DFT results

Calculations on a surface Rh atom (bonded to 9 Rh, and to C of the adsorbate; 0.1 Å above the adsorbate-free surface's top heavy atom; one of 6 alike) beside reacted Mo(CO)6 (split into C4MoO4 (on Rh) and 2 × CO (on Rh)) on Rh(111) (clean surface) (coverage 1.01 per nm²) with PBEsol ΔSCF on r2SCAN+rVV10 geometries (remark: its lab check passed, but had no case like this; other products may be lower) yield a Rh 3d5/2 binding energy (referenced to the Fermi level, calibrated to one measured line) of 306.88 eV and a Rh 3d5/2 core-level shift with respect to the substrate line of -0.34 eV.